[r2SCAN meta-GGA] amorphous 1:3:2 indium-gallium-zinc oxide, In atom (with a share of the trapped electrons; neighbours O at 2.28, 2.30, 2.31 and 2.40 Å; nearest metal Ga at 2.81 Å; 3.18 Å from the defect) at interstitial H (charge -1; as a hydroxyl; nearest metals Zn at 2.7 Å, Ga at 2.7 Å, Ga at 2.9 Å, In at 2.9 Å and Ga at 3.2 Å) (remark: not checked against measurements; a learned potential made the glass; metals trap two of the electrons, and in HSE06 such forms are almost never as stable as charge +1; without the cell's charged background, about 0.2 eV higher per unit of positive charge; with the core hole its sign may differ): initial-state In 1s core-level shift (CLS) from the mean In binding energy in the defect-free film = 0.26 eV, initial-state indium 1s core-electron binding energy minus that of the same atom without the defect = -0.17 eV
[r2SCAN meta-GGA] amorphous 10:1:1 indium-gallium-zinc oxide, In atom (bonded to 5 O; to 6 O without the defect; 2.23 Å from the defect) at an O vacancy (charge +2; the missing O was bonded to 3 In and 1 Zn; nearest metals In at 2.0 Å, Zn at 2.2 Å, In at 2.2 Å, In at 2.9 Å and Zn at 3.1 Å) (remark: not checked against measurements; a learned potential made the glass; includes a lasting rearrangement of the glass; without the cell's charged background, about 0.2 eV higher per unit of positive charge; with the core hole its sign may differ): initial-state In 1s core-level shift (CLS) from the mean In binding energy in the defect-free film = 0.35 eV, initial-state indium 1s core-electron binding energy minus that of the same atom without the defect = 0.46 eV
[r2SCAN meta-GGA] amorphous In-Ga-O with In:Ga = 1:1, In atom (bonded to 6 O; 3.78 Å from the defect) at interstitial H (charge +1; as a hydroxyl; nearest metals In at 2.4 Å, Ga at 2.4 Å, Ga at 2.5 Å, In at 2.6 Å and In at 3.8 Å) (remark: not checked against measurements; a learned potential made the glass; without the cell's charged background, about 0.2 eV higher per unit of positive charge; with the core hole its sign may differ): initial-state In 1s core-level shift (CLS) from the mean In binding energy in the defect-free film = -0.24 eV, initial-state indium 1s core-electron binding energy minus that of the same atom without the defect = 0.16 eV
[r2SCAN meta-GGA] amorphous In-Zn-O with In:Zn = 5:1, In atom (bonded to 6 O; 3.61 Å from the defect) at interstitial H (charge -1; as H on metal; nearest metals Zn at 1.8 Å, In at 2.0 Å, In at 3.3 Å, In at 3.3 Å and In at 3.4 Å) (remark: not checked against measurements; a learned potential made the glass; usually not the lowest form at this charge; without the cell's charged background, about 0.2 eV higher per unit of positive charge; with the core hole its sign may differ): initial-state In 1s core-level shift (CLS) from the mean In binding energy in the defect-free film = -0.82 eV, initial-state indium 1s core-electron binding energy minus that of the same atom without the defect = -0.17 eV
[r2SCAN meta-GGA] InGaZnO4 (amorphous, quench rate = 3 K/ps), In atom (bonded to 6 O; to 5 O without the defect; 2.50 Å from the defect) at interstitial H (charge -1; as a hydroxyl; nearest metals Zn at 2.5 Å, In at 2.5 Å, Zn at 2.5 Å, In at 2.6 Å and Zn at 2.6 Å) (remark: not checked against measurements; a learned potential made the glass; it may ionize in a larger cell; metals trap two of the electrons, and in HSE06 such forms are almost never as stable as charge +1; includes a lasting rearrangement of the glass; without the cell's charged background, about 0.2 eV higher per unit of positive charge; with the core hole its sign may differ): initial-state In 1s core-level shift (CLS) from the mean In binding energy in the defect-free film = -0.35 eV, initial-state indium 1s core-electron binding energy minus that of the same atom without the defect = -0.70 eV
[r2SCAN meta-GGA] amorphous In-Zn oxide (In:Zn = 2:1), In atom (bonded to 5 O and 1 H; to 6 O without the defect; 2.26 Å from the defect) at an O vacancy holding two H (charge 0; as two H on metals; the missing O was bonded to 4 In; nearest metals In at 2.1 Å, In at 2.3 Å, In at 2.4 Å, In at 2.8 Å and Zn at 3.7 Å) (remark: not checked against measurements; a learned potential made the glass; with the core hole its sign may differ): initial-state In 1s core-level shift (CLS) from the mean In binding energy in the defect-free film = 0.26 eV, initial-state indium 1s core-electron binding energy minus that of the same atom without the defect = 0.23 eV
[r2SCAN meta-GGA] amorphous In-Ga oxide (In:Ga = 2:1), In atom (bonded to 6 O; 3.23 Å from the defect) at interstitial H (charge -1; as H on metal; nearest metals Ga at 1.8 Å, In at 1.9 Å, Ga at 2.5 Å, Ga at 2.9 Å and Ga at 3.1 Å) (remark: not checked against measurements; a learned potential made the glass; usually not the lowest form at this charge; without the cell's charged background, about 0.2 eV higher per unit of positive charge; with the core hole its sign may differ): initial-state In 1s core-level shift (CLS) from the mean In binding energy in the defect-free film = 0.26 eV, initial-state indium 1s core-electron binding energy minus that of the same atom without the defect = 0.01 eV
[r2SCAN meta-GGA] amorphous In-Ga-O with In:Ga = 1:2, In atom (bonded to 5 O; to 6 O without the defect; 3.95 Å from the defect) at interstitial H (charge +1; as a hydroxyl; nearest metals Ga at 2.2 Å, Ga at 2.4 Å, Ga at 2.7 Å, Ga at 2.7 Å and Ga at 2.8 Å) (remark: not checked against measurements; a learned potential made the glass; includes a lasting rearrangement of the glass; without the cell's charged background, about 0.2 eV higher per unit of positive charge; with the core hole its sign may differ): initial-state In 1s core-level shift (CLS) from the mean In binding energy in the defect-free film = -0.07 eV, initial-state indium 1s core-electron binding energy minus that of the same atom without the defect = 0.16 eV